Simulation summary

amorphous In-Ga-O with In:Ga = 1:2, O atom (neighbours Ga at 1.82 Å (which has 5 O), Ga at 1.89 Å (5 O), Ga at 2.04 Å (5 O)), quenched, defect-free, sample ID 3, 1 eV broadening applied, energy calibrant: measured ZnO peak | r²SCAN with a full core hole (remark: not checked against measurements; a learned potential made the glass) | O K-edge XAS peak cross-section (1st of 2 peaks) 1.47 Mb | σ_peak (O K-edge, 2nd of 2 peaks) 0.68 Mb
a-InGaZnO₄ at a low density of 5.53 g/cm³, O atom (neighbours Zn at 1.92 Å (which has 4 O), Zn at 1.96 Å (4 O), Zn at 2.01 Å (4 O), Ga at 2.08 Å (5 O)), quenched, defect-free, sample ID 6, 1 eV broadening applied, energy calibrant: measured ZnO peak | r²SCAN with half a core hole (remark: not checked against measurements; a learned potential made the glass) | O K-edge XAS peak cross-section (1st of 3 peaks) 1.23 Mb | σ_peak (O K-edge, 2nd of 3 peaks) 0.90 Mb | oxygen K-edge X-ray absorption cross section at peak 3 of 3 0.62 Mb
amorphous In-Ga-Zn oxide (In:Ga:Zn = 5:1:3), O atom (neighbours Zn at 1.92 Å (which has 4 O), Zn at 2.06 Å (4 O), In at 2.13 Å (5 O), In at 2.37 Å (6 O); 2.03 Å from the defect) at an O vacancy (charge +2; the missing O was bonded to 1 In and 3 Zn; nearest metals Zn at 2.2 Å, In at 2.2 Å, Zn at 2.3 Å, Zn at 2.3 Å and In at 2.8 Å), 1 eV broadening, energy scale calibrated to ZnO's measured peak | r²SCAN with half a core hole (remark: not checked against measurements; a learned potential made the glass) | O K-edge XAS peak cross-section (1st of 4 peaks) 1.15 Mb | σ_peak (O K-edge, 2nd of 4 peaks) 1.07 Mb | oxygen K-edge X-ray absorption cross section at peak 3 of 4 0.67 Mb | O K-edge NEXAFS peak height (absolute cross section, 4th of 4 peaks) 0.43 Mb
amorphous In-Zn-O with In:Zn = 1:5, O atom (of a hydroxyl; neighbours Zn at 2.04 Å (which has 4 O), Zn at 2.13 Å (4 O), Zn at 2.17 Å (5 O); H at 0.975 Å; 0.97 Å from the defect) at interstitial H (charge +1; as a hydroxyl; nearest metals Zn at 2.4 Å, Zn at 2.4 Å, Zn at 2.5 Å, Zn at 2.8 Å and Zn at 2.8 Å), 1 eV line broadening, absolute energy scale set by the measured peak of ZnO | LAK with a full core hole on r²SCAN geometries (remark: not checked against measurements; a learned potential made the glass) | O K-edge XAS peak cross-section (1st of 3 peaks) 1.49 Mb | σ_peak (O K-edge, 2nd of 3 peaks) 0.90 Mb | oxygen K-edge X-ray absorption cross section at peak 3 of 3 0.51 Mb
amorphous In-Ga-O with In:Ga = 1:1, O atom (of a hydroxyl; neighbours Ga at 1.83 Å (which has 4 O), In at 2.16 Å (6 O), In at 2.26 Å (7 O); H at 1.110 Å; 1.11 Å from the defect) at interstitial H (charge +1; as a hydroxyl; nearest metals Ga at 2.4 Å, Ga at 2.5 Å, In at 2.6 Å, In at 2.6 Å and In at 2.7 Å), 1 eV line broadening, absolute energy scale set by the measured peak of ZnO | r²SCAN with half a core hole (remark: not checked against measurements; a learned potential made the glass) | O K-edge XAS peak cross-section (1st of 3 peaks) 0.96 Mb | σ_peak (O K-edge, 2nd of 3 peaks) 0.74 Mb | oxygen K-edge X-ray absorption cross section at peak 3 of 3 1.39 Mb
a-In–Ga–Zn–O with cation ratio In:Ga:Zn = 1:4:1, O atom (neighbours Ga at 1.91 Å (which has 4 O), Zn at 1.98 Å (4 O), In at 2.12 Å (6 O), In at 2.24 Å (5 O)), quenched, defect-free, sample ID 7, 1 eV broadening applied, energy calibrant: measured ZnO peak | r²SCAN with half a core hole (remark: not checked against measurements; a learned potential made the glass) | O K-edge XAS peak cross-section (1st of 3 peaks) 0.95 Mb | σ_peak (O K-edge, 2nd of 3 peaks) 0.98 Mb | oxygen K-edge X-ray absorption cross section at peak 3 of 3 1.31 Mb
amorphous Ga-Zn-O with Ga:Zn = 2:1, O atom (neighbours Ga at 1.87 Å (which has 4 O), Ga at 1.94 Å (4 O), Zn at 2.06 Å (3 O), Zn at 2.07 Å (5 O); 3.0 Å from the defect) at an O vacancy (charge 0; the missing O was bonded to 2 Ga and 1 Zn; nearest metals Zn at 1.3 Å, Ga at 1.6 Å, Ga at 2.8 Å, Ga at 3.2 Å and Ga at 3.5 Å), 1 eV line broadening, absolute energy scale set by the measured peak of ZnO | LAK with a full core hole on r²SCAN geometries (remark: not checked against measurements; a learned potential made the glass; includes a lasting rearrangement of the glass) | O K-edge XAS peak cross-section (1st of 2 peaks) 1.15 Mb | σ_peak (O K-edge, 2nd of 2 peaks) 0.55 Mb